We ran transition-state theory with Eckart tunneling on ωB97M-V//ωB97X-D3(BJ) on the gas-phase reaction Hf(CH3)2Cp2 + SiCl(OSiH3)3 → Hf(CH3)Cp2Cl + Si(CH3)(OSiH3)3 (second reactant: a molecular model of a chloride; surface modeled: silica) (remark: not checked against measurements; part of the path wasn't followed, so the barrier may be higher) and found that its log10 of the high-pressure-limit rate constant (cm³ molecule⁻¹ s⁻¹) at 100 °C is -34.4, its log10 of the high-pressure-limit rate constant (cm³ molecule⁻¹ s⁻¹) at 200 °C is -31.0, its log10 of the high-pressure-limit rate constant (cm³ molecule⁻¹ s⁻¹) at 300 °C is -28.8 and its log10 of the high-pressure-limit rate constant (cm³ molecule⁻¹ s⁻¹) at 400 °C is -27.2.
We ran transition-state theory with Eckart tunneling on r2SCAN-D4//ωB97X-D3(BJ) on the gas-phase silylation reaction Pt(CH2CHCH2)2 + SiH4 → Pt(CH2CHCH2)(SiH3) + CH3CHCH2 (remark: not checked against measurements; part of the path wasn't followed, so the barrier may be higher; the pair may be trapped as a complex) and found that its log10 of the high-pressure-limit rate constant (cm³ molecule⁻¹ s⁻¹) at 100 °C is -17.1, its log10 of the high-pressure-limit rate constant (cm³ molecule⁻¹ s⁻¹) at 200 °C is -16.0, its log10 of the high-pressure-limit rate constant (cm³ molecule⁻¹ s⁻¹) at 300 °C is -15.3 and its log10 of the high-pressure-limit rate constant (cm³ molecule⁻¹ s⁻¹) at 400 °C is -14.7.
We ran transition-state theory with Eckart tunneling on PBE0-D3(BJ)//ωB97X-D3(BJ) on the gas-phase addition reaction of OsO4 with HCHO giving OsO2(HCOO)(OH) (remark: not checked against measurements; may be far slower at low pressure) and found that its log10 of the high-pressure-limit rate constant (cm³ molecule⁻¹ s⁻¹) at 100 °C is -24.3, its log10 of the high-pressure-limit rate constant (cm³ molecule⁻¹ s⁻¹) at 200 °C is -22.0, its log10 of the high-pressure-limit rate constant (cm³ molecule⁻¹ s⁻¹) at 300 °C is -20.4 and its log10 of the high-pressure-limit rate constant (cm³ molecule⁻¹ s⁻¹) at 400 °C is -19.3.
We ran transition-state theory with Eckart tunneling on r2SCAN-D4//ωB97X-D3(BJ) on the gas-phase protolysis InCp + HCOOH → In(HCOO) + CpH (remark: the same calculation in ωB97M-V missed its lab check on rates) and found that its log10 of the high-pressure-limit rate constant (cm³ molecule⁻¹ s⁻¹) at 100 °C is -17.5, its log10 of the high-pressure-limit rate constant (cm³ molecule⁻¹ s⁻¹) at 200 °C is -16.8, its log10 of the high-pressure-limit rate constant (cm³ molecule⁻¹ s⁻¹) at 300 °C is -16.3 and its log10 of the high-pressure-limit rate constant (cm³ molecule⁻¹ s⁻¹) at 400 °C is -15.9.
When the gas-phase ligand-exchange reaction WCl6 + Zn(C2H5)2 → W(C2H5)Cl5 + Zn(C2H5)Cl is calculated with transition-state theory with Eckart tunneling on ωB97M-V//ωB97X-D3(BJ) (ωB97X-V for some structures) (remark: not checked against measurements), the log10 of the high-pressure-limit rate constant (cm³ molecule⁻¹ s⁻¹) at 100 °C is -23.9, the log10 of the high-pressure-limit rate constant (cm³ molecule⁻¹ s⁻¹) at 200 °C is -22.0, the log10 of the high-pressure-limit rate constant (cm³ molecule⁻¹ s⁻¹) at 300 °C is -20.7 and the log10 of the high-pressure-limit rate constant (cm³ molecule⁻¹ s⁻¹) at 400 °C is -19.8.
We ran transition-state theory with Eckart tunneling on ωB97M-V//ωB97X-D3(BJ) on the gas-phase reaction Hf(CH3)2Cp2 + SiH(OSiH3)3 → HfH(CH3)2Cp + Si(OSiH3)3(cyclo[CHCHCHCHCH]) (second reactant: a molecular model of a hydride; surface modeled: silica) (remark: not checked against measurements; another of the model's groups binds in the highest saddle, which may lie too low) and found that its log10 of the high-pressure-limit rate constant (cm³ molecule⁻¹ s⁻¹) at 100 °C is -40.2, its log10 of the high-pressure-limit rate constant (cm³ molecule⁻¹ s⁻¹) at 200 °C is -35.3, its log10 of the high-pressure-limit rate constant (cm³ molecule⁻¹ s⁻¹) at 300 °C is -32.1 and its log10 of the high-pressure-limit rate constant (cm³ molecule⁻¹ s⁻¹) at 400 °C is -29.8.
We ran transition-state theory with Eckart tunneling on PW6B95-D3(BJ)//ωB97X-D3(BJ) on the gas-phase insertion SiBr4 + SiH2 → SiH2BrSiBr3 (remark: the same calculation in ωB97M-V missed its lab check on rates; overstated, as the saddle lies below the reactants; may be far slower at low pressure) and found that its log10 of the high-pressure-limit rate constant (cm³ molecule⁻¹ s⁻¹) at 100 °C is -10.0, its log10 of the high-pressure-limit rate constant (cm³ molecule⁻¹ s⁻¹) at 200 °C is -10.6, its log10 of the high-pressure-limit rate constant (cm³ molecule⁻¹ s⁻¹) at 300 °C is -11.1 and its log10 of the high-pressure-limit rate constant (cm³ molecule⁻¹ s⁻¹) at 400 °C is -11.4.
We ran transition-state theory with Eckart tunneling on PW6B95-D3(BJ)//ωB97X-D3(BJ) on the gas-phase reaction Hf(CH3O)(MeCp)2(CH3) + SiH(NH2)3 → HfH(CH3O)(MeCp)2 + Si(CH3)(NH2)3 (second reactant: a molecular model of a hydride on nitride; surface modeled: silicon nitride) (remark: not checked against measurements) and found that its log10 of the high-pressure-limit rate constant (cm³ molecule⁻¹ s⁻¹) at 100 °C is -28.4, its log10 of the high-pressure-limit rate constant (cm³ molecule⁻¹ s⁻¹) at 200 °C is -26.0, its log10 of the high-pressure-limit rate constant (cm³ molecule⁻¹ s⁻¹) at 300 °C is -24.5 and its log10 of the high-pressure-limit rate constant (cm³ molecule⁻¹ s⁻¹) at 400 °C is -23.4.
We ran transition-state theory with Eckart tunneling on PW6B95-D3(BJ)//ωB97X-D3(BJ) on the gas-phase ligand-exchange reaction Rh(CH2CHCH2)3 + AlCl3 → Rh(CH2CHCH2)2Cl + Al(CH2CHCH2)Cl2 (remark: not checked against measurements; in ωB97M-V at 300 °C it's limited by the products' separation, so only an upper bound; overstated, as the saddle lies below the reactants) and found that its log10 of the high-pressure-limit rate constant (cm³ molecule⁻¹ s⁻¹) at 100 °C is -19.5, its log10 of the high-pressure-limit rate constant (cm³ molecule⁻¹ s⁻¹) at 200 °C is -17.0, its log10 of the high-pressure-limit rate constant (cm³ molecule⁻¹ s⁻¹) at 300 °C is -15.3 and its log10 of the high-pressure-limit rate constant (cm³ molecule⁻¹ s⁻¹) at 400 °C is -14.1.
We ran transition-state theory with Eckart tunneling on r2SCAN-D4//ωB97X-D3(BJ) on the gas-phase formation of Hf(HCOO)F3 and HF from HfF4 and HCOOH by protonolysis (remark: the same calculation in ωB97M-V missed its lab check on rates; overstated, as the saddle lies below the reactants) and found that its log10 of the high-pressure-limit rate constant (cm³ molecule⁻¹ s⁻¹) at 100 °C is -12.0, its log10 of the high-pressure-limit rate constant (cm³ molecule⁻¹ s⁻¹) at 200 °C is -12.2, its log10 of the high-pressure-limit rate constant (cm³ molecule⁻¹ s⁻¹) at 300 °C is -12.4 and its log10 of the high-pressure-limit rate constant (cm³ molecule⁻¹ s⁻¹) at 400 °C is -12.6.
When the gas-phase ligand exchange ZrCl4 + SiH2Cl2 → ZrHCl3 + SiHCl3 is calculated with transition-state theory with Eckart tunneling on CCSD(T)//ωB97X-D3(BJ) (remark: not checked against measurements; a lower saddle may exist; its basis overbinds saddles with such heavy atoms, so the barrier is probably too low), the log10 of the high-pressure-limit rate constant (cm³ molecule⁻¹ s⁻¹) at 100 °C is -29.2, the log10 of the high-pressure-limit rate constant (cm³ molecule⁻¹ s⁻¹) at 200 °C is -26.2, the log10 of the high-pressure-limit rate constant (cm³ molecule⁻¹ s⁻¹) at 300 °C is -24.2 and the log10 of the high-pressure-limit rate constant (cm³ molecule⁻¹ s⁻¹) at 400 °C is -22.7.
We ran transition-state theory with Eckart tunneling on ωB97M-V//ωB97X-D3(BJ) on the gas-phase formation of AlH(NH2NH)(CH3) and CH4 from AlH(CH3)2 and N2H4 by protonolysis (remark: this method missed its lab check on rates) and found that its log10 of the high-pressure-limit rate constant (cm³ molecule⁻¹ s⁻¹) at 100 °C is -16.8, its log10 of the high-pressure-limit rate constant (cm³ molecule⁻¹ s⁻¹) at 200 °C is -16.3, its log10 of the high-pressure-limit rate constant (cm³ molecule⁻¹ s⁻¹) at 300 °C is -15.9 and its log10 of the high-pressure-limit rate constant (cm³ molecule⁻¹ s⁻¹) at 400 °C is -15.6.
We ran transition-state theory with Eckart tunneling on PBE0-D3(BJ)//ωB97X-D3(BJ) on the gas-phase addition reaction of RuO4 with SiH4 giving RuO2(SiH3O)(OH) (remark: not checked against measurements; may be far slower at low pressure) and found that its log10 of the high-pressure-limit rate constant (cm³ molecule⁻¹ s⁻¹) at 100 °C is -15.4, its log10 of the high-pressure-limit rate constant (cm³ molecule⁻¹ s⁻¹) at 200 °C is -14.7, its log10 of the high-pressure-limit rate constant (cm³ molecule⁻¹ s⁻¹) at 300 °C is -14.3 and its log10 of the high-pressure-limit rate constant (cm³ molecule⁻¹ s⁻¹) at 400 °C is -13.9.
When the gas-phase addition reaction of MoO2F2 with HI giving MoO(OH)F2I is calculated with transition-state theory with Eckart tunneling on PBE0-D3(BJ)//ωB97X-D3(BJ) (remark: not checked against measurements; may be far slower at low pressure), the log10 of the high-pressure-limit rate constant (cm³ molecule⁻¹ s⁻¹) at 100 °C is -19.6, the log10 of the high-pressure-limit rate constant (cm³ molecule⁻¹ s⁻¹) at 200 °C is -18.3, the log10 of the high-pressure-limit rate constant (cm³ molecule⁻¹ s⁻¹) at 300 °C is -17.4 and the log10 of the high-pressure-limit rate constant (cm³ molecule⁻¹ s⁻¹) at 400 °C is -16.8.
When the gas-phase ligand exchange Ti(N(CH3)2)4 + Al(CH3)3 → Ti(N(CH3)2)3(CH3) + Al(N(CH3)2)(CH3)2 is calculated with transition-state theory with Eckart tunneling on ωB97M-V//ωB97X-D3(BJ) (remark: not checked against measurements; overstated, as the saddle lies below the reactants), the log10 of the high-pressure-limit rate constant (cm³ molecule⁻¹ s⁻¹) at 100 °C is -16.5, the log10 of the high-pressure-limit rate constant (cm³ molecule⁻¹ s⁻¹) at 200 °C is -16.3, the log10 of the high-pressure-limit rate constant (cm³ molecule⁻¹ s⁻¹) at 300 °C is -16.2 and the log10 of the high-pressure-limit rate constant (cm³ molecule⁻¹ s⁻¹) at 400 °C is -16.0.
We ran transition-state theory with Eckart tunneling on PW6B95-D3(BJ)//ωB97X-D3(BJ) on the gas-phase addition MoOCl3 + SiH4 → MoH(SiH3O)Cl3 (remark: not checked against measurements; may be far slower at low pressure) and found that its log10 of the high-pressure-limit rate constant (cm³ molecule⁻¹ s⁻¹) at 100 °C is -23.2, its log10 of the high-pressure-limit rate constant (cm³ molecule⁻¹ s⁻¹) at 200 °C is -21.2, its log10 of the high-pressure-limit rate constant (cm³ molecule⁻¹ s⁻¹) at 300 °C is -19.8 and its log10 of the high-pressure-limit rate constant (cm³ molecule⁻¹ s⁻¹) at 400 °C is -18.9.
When the gas-phase ligand-exchange reaction MoF6 + AlH(CH3)2 → MoHF5 + Al(CH3)2F is calculated with transition-state theory with Eckart tunneling on PW6B95-D3(BJ)//ωB97X-D3(BJ) (remark: not checked against measurements; overstated, as the saddle lies below the reactants; the pair may be trapped as a complex), the log10 of the high-pressure-limit rate constant (cm³ molecule⁻¹ s⁻¹) at 100 °C is -13.0, the log10 of the high-pressure-limit rate constant (cm³ molecule⁻¹ s⁻¹) at 200 °C is -13.2, the log10 of the high-pressure-limit rate constant (cm³ molecule⁻¹ s⁻¹) at 300 °C is -13.3 and the log10 of the high-pressure-limit rate constant (cm³ molecule⁻¹ s⁻¹) at 400 °C is -13.4.
We ran transition-state theory with Eckart tunneling on PW6B95-D3(BJ)//ωB97X-D3(BJ) on the gas-phase reaction of RhCl3 with HCl giving the oxidative-addition product RhHCl4 (remark: the same calculation in ωB97M-V missed its lab check on rates; a ground state's spin is unsure; needs a change of spin, so may be far slower; may be far slower at low pressure; a path in another spin may be far faster) and found that its log10 of the high-pressure rate constant k∞ (cm³ molecule⁻¹ s⁻¹) on the triplet potential energy surface at T = 100 °C is -25.3, its log10 of the high-pressure rate constant k∞ (cm³ molecule⁻¹ s⁻¹) on the triplet potential energy surface at T = 200 °C is -22.5, its log10 of the high-pressure rate constant k∞ (cm³ molecule⁻¹ s⁻¹) on the triplet potential energy surface at T = 300 °C is -20.7 and its log10 of the high-pressure rate constant k∞ (cm³ molecule⁻¹ s⁻¹) on the triplet potential energy surface at T = 400 °C is -19.3.
We ran transition-state theory with Eckart tunneling on PBE0-D3(BJ)//ωB97X-D3(BJ) on the gas-phase protolysis Si(CH3)3(N(CH3)2) + HCOOH → Si(CH3)3(OCHO) + HN(CH3)2 (remark: the same calculation in ωB97M-V missed its lab check on rates; overstated, as the saddle lies below the reactants) and found that its log10 of the high-pressure-limit rate constant (cm³ molecule⁻¹ s⁻¹) at 100 °C is -17.8, its log10 of the high-pressure-limit rate constant (cm³ molecule⁻¹ s⁻¹) at 200 °C is -17.4, its log10 of the high-pressure-limit rate constant (cm³ molecule⁻¹ s⁻¹) at 300 °C is -17.1 and its log10 of the high-pressure-limit rate constant (cm³ molecule⁻¹ s⁻¹) at 400 °C is -16.8.
We ran transition-state theory with Eckart tunneling on r2SCAN-D4//ωB97X-D3(BJ) on the gas-phase reaction SiCl(CH3)3 + SiF(OSiH3)3 → SiF(CH3)3 + SiCl(OSiH3)3 (second reactant: a molecular model of a fluoride; surface modeled: silica) (remark: not checked against measurements) and found that its log10 of the high-pressure-limit rate constant (cm³ molecule⁻¹ s⁻¹) at 100 °C is -37.9, its log10 of the high-pressure-limit rate constant (cm³ molecule⁻¹ s⁻¹) at 200 °C is -33.3, its log10 of the high-pressure-limit rate constant (cm³ molecule⁻¹ s⁻¹) at 300 °C is -30.2 and its log10 of the high-pressure-limit rate constant (cm³ molecule⁻¹ s⁻¹) at 400 °C is -28.0.
When the gas-phase formation of Mo(NH2NH)Cl4 and HCl from MoCl5 and N2H4 by protonolysis is calculated with transition-state theory with Eckart tunneling on ωB97M-V//ωB97X-D3(BJ) (remark: this method missed its lab check on rates; overstated, as the saddle lies below the reactants), the log10 of the high-pressure-limit rate constant (cm³ molecule⁻¹ s⁻¹) at 100 °C is -11.0, the log10 of the high-pressure-limit rate constant (cm³ molecule⁻¹ s⁻¹) at 200 °C is -11.8, the log10 of the high-pressure-limit rate constant (cm³ molecule⁻¹ s⁻¹) at 300 °C is -12.3 and the log10 of the high-pressure-limit rate constant (cm³ molecule⁻¹ s⁻¹) at 400 °C is -12.6.
When the abstraction reaction MoI4 + SiH3 → MoI3 + SiH3I in the gas phase is calculated with transition-state theory with Eckart tunneling on ωB97M-V//ωB97X-D3(BJ) (remark: not checked against measurements; in ωB97M-V at 300 °C it's limited by collisions, so only an upper bound; overstated, as the saddle lies below the reactants), the log10 of the high-pressure-limit rate constant (cm³ molecule⁻¹ s⁻¹) at 100 °C is -9.4, the log10 of the high-pressure-limit rate constant (cm³ molecule⁻¹ s⁻¹) at 200 °C is -9.3, the log10 of the high-pressure-limit rate constant (cm³ molecule⁻¹ s⁻¹) at 300 °C is -9.3 and the log10 of the high-pressure-limit rate constant (cm³ molecule⁻¹ s⁻¹) at 400 °C is -9.3.
We ran transition-state theory with Eckart tunneling on PBE0-D3(BJ)//ωB97X-D3(BJ) on the gas-phase reaction MoH2Cp2 + Si(OH)(OSiH3)3 → MoHCp2(OH) + SiH(OSiH3)3 (second reactant: a molecular model of a lone silanol; surface modeled: silica) (remark: not checked against measurements) and found that its log10 of the high-pressure-limit rate constant (cm³ molecule⁻¹ s⁻¹) at 100 °C is -42.7, its log10 of the high-pressure-limit rate constant (cm³ molecule⁻¹ s⁻¹) at 200 °C is -37.4, its log10 of the high-pressure-limit rate constant (cm³ molecule⁻¹ s⁻¹) at 300 °C is -33.9 and its log10 of the high-pressure-limit rate constant (cm³ molecule⁻¹ s⁻¹) at 400 °C is -31.4.
When the gas-phase addition VOCl3 + H2 → VH(OH)Cl3 is calculated with transition-state theory with Eckart tunneling on r2SCAN-D4//ωB97X-D3(BJ) (remark: not checked against measurements; may be far slower at low pressure), the log10 of the high-pressure-limit rate constant (cm³ molecule⁻¹ s⁻¹) at 100 °C is -37.3, the log10 of the high-pressure-limit rate constant (cm³ molecule⁻¹ s⁻¹) at 200 °C is -32.1, the log10 of the high-pressure-limit rate constant (cm³ molecule⁻¹ s⁻¹) at 300 °C is -28.7 and the log10 of the high-pressure-limit rate constant (cm³ molecule⁻¹ s⁻¹) at 400 °C is -26.2.